Computed values

Q: What does r2SCAN give for cubic Cu3MgScSe4 in #215 (remark: signs depend on the cell's orientation)?
A: The linear electrooptic coefficient r41 (ionic term) is -0.42 pm/V.

Task: estimate the r²SCAN and r²SCAN+rVV10 result for tetragonal MgHgCd2Se4 in #121 (remark: signs depend on the cell's orientation).
Answer: linear electrooptic coefficient r63 (ionic term) -3.57 pm/V and linear electrooptic coefficient r41 (ionic term) -1.67 pm/V

Q: What does r2SCAN give for trigonal Y6ZnGe2S14 in #143 (remark: signs depend on the cell's orientation)?
A: The linear electrooptic coefficient r13 (ionic term) is -2.12 pm/V, the linear electrooptic coefficient r51 (ionic term) is -0.64 pm/V, the linear electrooptic coefficient r33 (ionic term) is 0.26 pm/V, the linear electrooptic coefficient r22 (ionic term) is 0.15 pm/V, the linear electrooptic coefficient r41 (ionic term) is 0.05 pm/V and the linear electrooptic coefficient r11 (ionic term) is 0.03 pm/V.

Q: What does r²SCAN and r²SCAN+rVV10 give for tetragonal Ag2GaAlSe4 in #82 (remark: signs depend on the cell's orientation)?
A: The linear electrooptic coefficient r41 (ionic term) is -0.98 pm/V, the linear electrooptic coefficient r63 (ionic term) is -0.78 pm/V, the linear electrooptic coefficient r13 (ionic term) is -0.06 pm/V and the linear electrooptic coefficient r51 (ionic term) is -0.12 pm/V.

Task: estimate the r2SCAN result for tetragonal MgGa2SnN4 in #121 (remark: signs depend on the cell's orientation).
Answer: linear electrooptic coefficient r63 (ionic term) 0.98 pm/V and linear electrooptic coefficient r41 (ionic term) 0.96 pm/V

Q: What does r2SCAN give for TeSO4 in Cc (remark: signs depend on the cell's orientation)?
A: The linear electrooptic coefficient r11 (ionic term) is -14.0 pm/V, the linear electrooptic coefficient r53 (ionic term) is -10.5 pm/V, the linear electrooptic coefficient r51 (ionic term) is -9.38 pm/V, the linear electrooptic coefficient r13 (ionic term) is -7.82 pm/V, the linear electrooptic coefficient r31 (ionic term) is -5.66 pm/V and the linear electrooptic coefficient r21 (ionic term) is -2.84 pm/V.

Q: What does r²SCAN and r²SCAN+rVV10 give for trigonal ZrSeS in #156 (remark: signs depend on the cell's orientation)?
A: The linear electrooptic coefficient r51 (ionic term) is -3.56 pm/V, the linear electrooptic coefficient r22 (ionic term) is -0.97 pm/V, the linear electrooptic coefficient r33 (ionic term) is -0.81 pm/V and the linear electrooptic coefficient r13 (ionic term) is 0.68 pm/V.

Q: What does r2SCAN give for rhombohedral Mg2InTaO6 in #146 (remark: signs depend on the cell's orientation)?
A: The linear electrooptic coefficient r33 (ionic term) is 4.35 pm/V, the linear electrooptic coefficient r51 (ionic term) is 1.17 pm/V, the linear electrooptic coefficient r22 (ionic term) is -0.59 pm/V, the linear electrooptic coefficient r13 (ionic term) is -0.87 pm/V, the linear electrooptic coefficient r11 (ionic term) is -0.32 pm/V and the linear electrooptic coefficient r41 (ionic term) is -0.09 pm/V.

Q: What does r²SCAN and r²SCAN+rVV10 give for zinc-blende InP in F-43m (remark: signs depend on the cell's orientation)?
A: The linear electrooptic coefficient r41 (ionic term) is 0.76 pm/V.

Task: estimate the r2SCAN result for Al2SnO4 in Ama2 (remark: signs depend on the cell's orientation).
Answer: linear electrooptic coefficient r51 (ionic term) 3.56 pm/V, linear electrooptic coefficient r13 (ionic term) 2.38 pm/V, linear electrooptic coefficient r23 (ionic term) 2.18 pm/V, linear electrooptic coefficient r42 (ionic term) 0.97 pm/V and linear electrooptic coefficient r33 (ionic term) -0.22 pm/V

Q: What does r²SCAN and r²SCAN+rVV10 give for triclinic ZnGa2Te3S in #1 (remark: signs depend on the cell's orientation)?
A: The linear electrooptic coefficient r41 (ionic term) is 0.34 pm/V, the linear electrooptic coefficient r63 (ionic term) is 0.27 pm/V, the linear electrooptic coefficient r52 (ionic term) is 0.30 pm/V, the linear electrooptic coefficient r23 (ionic term) is 0.39 pm/V, the linear electrooptic coefficient r11 (ionic term) is 0.41 pm/V and the linear electrooptic coefficient r51 (ionic term) is -0.68 pm/V.

Q: What does r2SCAN give for monoclinic ordered RuAs1.5P0.5 in #6 (remark: signs depend on the cell's orientation)?
A: The linear electrooptic coefficient r11 (ionic term) is 0.26 pm/V, the linear electrooptic coefficient r21 (ionic term) is 0.78 pm/V, the linear electrooptic coefficient r23 (ionic term) is -0.06 pm/V, the linear electrooptic coefficient r31 (ionic term) is 0.38 pm/V, the linear electrooptic coefficient r33 (ionic term) is -0.12 pm/V and the linear electrooptic coefficient r62 (ionic term) is 0.19 pm/V.